First-principles data

## 16-formula-unit anatase TiO2 cell containing 1 substitutional Pb_Ti and 2 interstitial H_i, relaxed to zero stress, lowest-energy configuration sampled, SG C2, axes as in ideal anatase, a ≤ b
PBEsol results
remark: the same calculation in r2SCAN+rVV10 missed its lab check
soft phonon frequency for polarization along a: 244 cm^-1
soft-mode frequency (E ∥ b): 244 cm^-1
polar soft-mode frequency ω_SM along c: 156 cm^-1
fractional soft-mode contribution to ε_ion along a: 0.14
ratio of the soft-mode dielectric strength to the ionic permittivity along b: 0.14
soft-mode fraction of the ionic dielectric constant along c: 0.10

## Ruddlesden-Popper Sr4Ti3O10 with 2 La for Sr and 2 Sc for Ti in 2 formula units, lowest arrangement found, stress-free, space group P1, the ideal Ruddlesden-Popper cell's axes a ≤ b
r²SCAN+rVV10 results
remark: this method missed its lab check; the Ruddlesden-Popper cell can't hold tilts that may lower it; the cell is polar, so this may be a frozen ferroelectric's response
soft phonon frequency for polarization along a: 107 cm^-1
soft-mode frequency (E ∥ b): 126 cm^-1
polar soft-mode frequency ω_SM along c: 196 cm^-1
fractional soft-mode contribution to ε_ion along a: 0.22
ratio of the soft-mode dielectric strength to the ionic permittivity along b: 0.27
soft-mode fraction of the ionic dielectric constant along c: 0.15

## perovskite SrTiO3 with 4 Pb for Sr in 8 formula units, one quasi-random cell, stress-free, space group P42mc, pseudocubic axes a ≤ b ≤ c
r²SCAN+rVV10 results
remark: this method missed its lab check; the cell is polar, so this may be a frozen ferroelectric's response; omits the quantum motion that keeps real SrTiO3 non-polar
soft phonon frequency for polarization along a: 65 cm^-1
soft-mode frequency (E ∥ b): 65 cm^-1
polar soft-mode frequency ω_SM along c: 103 cm^-1
fractional soft-mode contribution to ε_ion along a: 0.16
ratio of the soft-mode dielectric strength to the ionic permittivity along b: 0.16
soft-mode fraction of the ionic dielectric constant along c: 0.14

## perovskite BaZrO3:Zn,La (1 Zn_Zr + 2 La_Ba per 8 f.u.), most stable configuration found, fully relaxed, P1 symmetry, pseudocubic a ≤ b ≤ c
r²SCAN+rVV10 results
remark: this method missed its lab check; the cell is polar, so this may be a frozen ferroelectric's response
soft phonon frequency for polarization along a: 205 cm^-1
soft-mode frequency (E ∥ b): 57 cm^-1
polar soft-mode frequency ω_SM along c: 212 cm^-1
fractional soft-mode contribution to ε_ion along a: 0.13
ratio of the soft-mode dielectric strength to the ionic permittivity along b: 0.09
soft-mode fraction of the ionic dielectric constant along c: 0.18

## perovskite polymorph of NaTaO3, P-1 film in (110) orientation, strained 0% along both in-plane directions, a ≤ b in the pseudocubic basis
PBEsol results
remark: the same calculation in r2SCAN+rVV10 missed its lab check; r2SCAN+rVV10 missed a lab check of how strain shifts anatase's soft mode; the soft mode is very sensitive to the pseudopotentials
soft phonon frequency for polarization along a: 81 cm^-1
soft-mode frequency (E ∥ b): 98 cm^-1
polar soft-mode frequency ω_SM along c: 81 cm^-1
fractional soft-mode contribution to ε_ion along a: 0.39
ratio of the soft-mode dielectric strength to the ionic permittivity along b: 0.89
soft-mode fraction of the ionic dielectric constant along c: 0.63

## perovskite SrHfO3:Bi,Li (1 Bi_Sr + 1 Li_Sr per 8 f.u.), most stable configuration found, stress-free, Pm symmetry, pseudocubic setting (a ≤ b ≤ c)
LDA results
remark: the same calculation in r2SCAN+rVV10 missed its lab check; the cell is polar, so this may be a frozen ferroelectric's response
soft phonon frequency for polarization along a: 48 cm^-1
soft-mode frequency (E ∥ b): 189 cm^-1
polar soft-mode frequency ω_SM along c: 26 cm^-1
fractional soft-mode contribution to ε_ion along a: 0.22
ratio of the soft-mode dielectric strength to the ionic permittivity along b: 0.15
soft-mode fraction of the ionic dielectric constant along c: 0.74

## Ruddlesden-Popper-type Ca4Ti3O10, film with 0% equibiaxial strain in the (001) plane, P21/c symmetry, Ruddlesden-Popper prototype cell axes, a ≤ b
PBEsol results
remark: the same calculation in r2SCAN+rVV10 missed its lab check; the Ruddlesden-Popper cell can't hold tilts that may lower it; r2SCAN+rVV10 missed a lab check of how strain shifts anatase's soft mode
soft phonon frequency for polarization along a: 55 cm^-1
soft-mode frequency (E ∥ b): 55 cm^-1
polar soft-mode frequency ω_SM along c: 197 cm^-1
fractional soft-mode contribution to ε_ion along a: 0.47
ratio of the soft-mode dielectric strength to the ionic permittivity along b: 0.47
soft-mode fraction of the ionic dielectric constant along c: 0.11

## Y/Mo co-substituted anatase TiO2 with 2 Y and 1 Mo on the Ti sublattice per 16 f.u., relaxed to zero stress, lowest-energy configuration sampled, SG P1, axes as in ideal anatase, a ≤ b
r²SCAN+rVV10 results
remark: this method missed its lab check; the cell is polar, so this may be a frozen ferroelectric's response
soft phonon frequency for polarization along a: 251 cm^-1
soft-mode frequency (E ∥ b): 250 cm^-1
polar soft-mode frequency ω_SM along c: 309 cm^-1
fractional soft-mode contribution to ε_ion along a: 0.20
ratio of the soft-mode dielectric strength to the ionic permittivity along b: 0.41
soft-mode fraction of the ionic dielectric constant along c: 0.12

## Pb-doped BaTiO3 perovskite (6 Pb replacing Ba per 8 f.u.), one stress-free SQS supercell, P4mm symmetry, a_pc ≤ b_pc ≤ c_pc
PBEsol results
remark: the same calculation in r2SCAN+rVV10 missed its lab check; the cell is polar, so this may be a frozen ferroelectric's response
soft phonon frequency for polarization along a: 68 cm^-1
soft-mode frequency (E ∥ b): 68 cm^-1
polar soft-mode frequency ω_SM along c: 148 cm^-1
fractional soft-mode contribution to ε_ion along a: 0.30
ratio of the soft-mode dielectric strength to the ionic permittivity along b: 0.30
soft-mode fraction of the ionic dielectric constant along c: 0.51

## anatase TiO2 with 1 Sb for Ti and 1 N for O in 16 formula units, lowest arrangement found, stress-free, space group Pm, the ideal anatase cell's axes a ≤ b
PBEsol results
remark: the same calculation in r2SCAN+rVV10 missed its lab check
soft phonon frequency for polarization along a: 238 cm^-1
soft-mode frequency (E ∥ b): 235 cm^-1
polar soft-mode frequency ω_SM along c: 311 cm^-1
fractional soft-mode contribution to ε_ion along a: 0.60
ratio of the soft-mode dielectric strength to the ionic permittivity along b: 0.63
soft-mode fraction of the ionic dielectric constant along c: 0.15

## anatase TiO2/GeO2 (001) superlattice, 5/1 cation-layer repeat, stress σ = 0, SG I-4m2, ideal anatase axes, a ≤ b
r²SCAN+rVV10 results
remark: this method missed its lab check
soft phonon frequency for polarization along a: 261 cm^-1
soft-mode frequency (E ∥ b): 261 cm^-1
polar soft-mode frequency ω_SM along c: 389 cm^-1
fractional soft-mode contribution to ε_ion along a: 0.54
ratio of the soft-mode dielectric strength to the ionic permittivity along b: 0.54
soft-mode fraction of the ionic dielectric constant along c: 0.84

## perovskite CaTiO3 with 1 N for O and 1 F for O in 8 formula units, lowest arrangement found, stress-free, space group P1, pseudocubic axes a ≤ b ≤ c
LDA results
remark: the same calculation in r2SCAN+rVV10 missed its lab check; functionals disagree on how polar it is
soft phonon frequency for polarization along a: 152 cm^-1
fractional soft-mode contribution to ε_ion along a: 0.13

## rutile TiO2–HfO2 with (101) superlattice ordering, 3 then 1 cation planes per repeat, zero-stress cell, Pc (No. 7), axes as in ideal rutile
PBEsol results
remark: the same calculation in r2SCAN+rVV10 missed its lab check; the rutile cell can't hold a distortion that may lower it; functionals disagree on whether it's polar; the cell is polar, so this may be a frozen ferroelectric's response; undoped rutile TiO2 comes out much too soft
soft phonon frequency for polarization along a: 58 cm^-1
soft-mode frequency (E ∥ b): 86 cm^-1
polar soft-mode frequency ω_SM along c: 58 cm^-1
fractional soft-mode contribution to ε_ion along a: 0.16
ratio of the soft-mode dielectric strength to the ionic permittivity along b: 0.33
soft-mode fraction of the ionic dielectric constant along c: 0.33

## rock-salt MgO with 8 Be for Mg in 16 formula units, lowest arrangement found, stress-free, space group I41/a, pseudocubic axes a ≤ b ≤ c
r²SCAN+rVV10 results
remark: this method missed its lab check; the rock-salt cell is probably only metastable; the rock-salt cell is far from its ideal form
soft phonon frequency for polarization along a: 126 cm^-1
soft-mode frequency (E ∥ b): 259 cm^-1
polar soft-mode frequency ω_SM along c: 259 cm^-1
fractional soft-mode contribution to ε_ion along a: 0.30
ratio of the soft-mode dielectric strength to the ionic permittivity along b: 0.21
soft-mode fraction of the ionic dielectric constant along c: 0.21

## Be-doped rock-salt CaO (2 Be replacing Ca in 16 formula units), one stress-free SQS supercell, P-1 symmetry, a_pc ≤ b_pc ≤ c_pc
LDA results
remark: the same calculation in r2SCAN+rVV10 missed its lab check
soft phonon frequency for polarization along a: 282 cm^-1
soft-mode frequency (E ∥ b): 270 cm^-1
polar soft-mode frequency ω_SM along c: 282 cm^-1
fractional soft-mode contribution to ε_ion along a: 0.14
ratio of the soft-mode dielectric strength to the ionic permittivity along b: 0.18
soft-mode fraction of the ionic dielectric constant along c: 0.13

## rock-salt CaO with 1 Mg for Ca in 16 formula units, stress-free, space group Im-3m, pseudocubic axes a ≤ b ≤ c
PBEsol results
remark: the same calculation in r2SCAN+rVV10 missed its lab check
soft phonon frequency for polarization along a: 183 cm^-1
soft-mode frequency (E ∥ b): 183 cm^-1
polar soft-mode frequency ω_SM along c: 183 cm^-1
fractional soft-mode contribution to ε_ion along a: 0.20
ratio of the soft-mode dielectric strength to the ionic permittivity along b: 0.20
soft-mode fraction of the ionic dielectric constant along c: 0.20

## (Ga, W) co-doped rutile TiO2 with 2 Ga and 1 W on Ti sites in 16 formula units, lowest-total-energy arrangement found, relaxed lattice and positions, Fmm2, b ≥ a in ideal rutile axes
LDA results
remark: the same calculation in r2SCAN+rVV10 missed its lab check; undoped rutile TiO2 comes out much too soft
soft phonon frequency for polarization along a: 67 cm^-1
soft-mode frequency (E ∥ b): 67 cm^-1
polar soft-mode frequency ω_SM along c: 74 cm^-1
fractional soft-mode contribution to ε_ion along a: 0.23
ratio of the soft-mode dielectric strength to the ionic permittivity along b: 0.23
soft-mode fraction of the ionic dielectric constant along c: 0.31

## perovskite SrTiO3:Nd,Al (3 Nd_Sr + 3 Al_Ti per 8 f.u.), SQS, no configurational averaging, zero stress, space group: P1, pseudocubic axes: a ≤ b ≤ c
PBEsol results
remark: the same calculation in r2SCAN+rVV10 missed its lab check; the cell is polar, so this may be a frozen ferroelectric's response; omits the quantum motion that keeps real SrTiO3 non-polar
soft phonon frequency for polarization along a: 81 cm^-1
soft-mode frequency (E ∥ b): 52 cm^-1
polar soft-mode frequency ω_SM along c: 162 cm^-1
fractional soft-mode contribution to ε_ion along a: 0.15
ratio of the soft-mode dielectric strength to the ionic permittivity along b: 0.16
soft-mode fraction of the ionic dielectric constant along c: 0.11

## a (110) superlattice of rock-salt MgO and ZnO, 1 and 1 cation planes in turn, stress-free, space group P4/mmm, pseudocubic axes a ≤ b
PBEsol results
remark: the same calculation in r2SCAN+rVV10 missed its lab check
soft phonon frequency for polarization along a: 183 cm^-1
soft-mode frequency (E ∥ b): 183 cm^-1
polar soft-mode frequency ω_SM along c: 247 cm^-1
fractional soft-mode contribution to ε_ion along a: 0.21
ratio of the soft-mode dielectric strength to the ionic permittivity along b: 0.21
soft-mode fraction of the ionic dielectric constant along c: 0.55

## perovskite BaZrO3 with 1 Zr for Ba and 1 Ba vacancy in 8 formula units, lowest arrangement found, stress-free, space group Pmm2, pseudocubic axes a ≤ b ≤ c
LDA results
remark: the same calculation in r2SCAN+rVV10 missed its lab check; the cell is polar, so this may be a frozen ferroelectric's response
soft phonon frequency for polarization along a: 233 cm^-1
soft-mode frequency (E ∥ b): 91 cm^-1
polar soft-mode frequency ω_SM along c: 61 cm^-1
fractional soft-mode contribution to ε_ion along a: 0.27
ratio of the soft-mode dielectric strength to the ionic permittivity along b: 0.14
soft-mode fraction of the ionic dielectric constant along c: 0.18

## (111) SrTiO3/BaZrO3 perovskite SL, 1/1 cation-plane sequence, zero-stress I-4 structure, pseudocubic axis convention a ≤ b ≤ c
r²SCAN+rVV10 results
remark: this method missed its lab check; its symmetry isn't settled; omits the quantum motion that keeps real SrTiO3 non-polar
soft phonon frequency for polarization along a: 20 cm^-1
soft-mode frequency (E ∥ b): 20 cm^-1
polar soft-mode frequency ω_SM along c: 111 cm^-1
fractional soft-mode contribution to ε_ion along a: 0.46
ratio of the soft-mode dielectric strength to the ionic permittivity along b: 0.46
soft-mode fraction of the ionic dielectric constant along c: 0.36

## Pb-doped SrTiO3 perovskite (2 Pb replacing Sr per 8 f.u.), 1 SQS cell, unstressed, sp. gr. Pm, a_pc ≤ b_pc ≤ c_pc
PBEsol results
remark: the same calculation in r2SCAN+rVV10 missed its lab check; the cell is polar, so this may be a frozen ferroelectric's response; its symmetry isn't settled; omits the quantum motion that keeps real SrTiO3 non-polar
soft phonon frequency for polarization along a: 23 cm^-1
soft-mode frequency (E ∥ b): 49 cm^-1
polar soft-mode frequency ω_SM along c: 49 cm^-1
fractional soft-mode contribution to ε_ion along a: 0.80
ratio of the soft-mode dielectric strength to the ionic permittivity along b: 0.28
soft-mode fraction of the ionic dielectric constant along c: 0.10

## BaZrO3 perovskite with 2 La on Ba sites and 1 barium vacancy per 8 f.u., most stable configuration found, stress-free, Pm symmetry, pseudocubic setting (a ≤ b ≤ c)
r²SCAN+rVV10 results
remark: this method missed its lab check; the cell is polar, so this may be a frozen ferroelectric's response
soft phonon frequency for polarization along a: 124 cm^-1
soft-mode frequency (E ∥ b): 42 cm^-1
polar soft-mode frequency ω_SM along c: 224 cm^-1
fractional soft-mode contribution to ε_ion along a: 0.14
ratio of the soft-mode dielectric strength to the ionic permittivity along b: 0.38
soft-mode fraction of the ionic dielectric constant along c: 0.12

## perovskite BaZrO3 with 1 Sc for Zr and 1 F for O in 8 formula units, lowest arrangement found, stress-free, space group Pm, pseudocubic axes a ≤ b ≤ c
r²SCAN+rVV10 results
remark: this method missed its lab check; the cell is polar, so this may be a frozen ferroelectric's response; its symmetry isn't settled
soft phonon frequency for polarization along a: 115 cm^-1
soft-mode frequency (E ∥ b): 117 cm^-1
polar soft-mode frequency ω_SM along c: 109 cm^-1
fractional soft-mode contribution to ε_ion along a: 0.38
ratio of the soft-mode dielectric strength to the ionic permittivity along b: 0.37
soft-mode fraction of the ionic dielectric constant along c: 0.48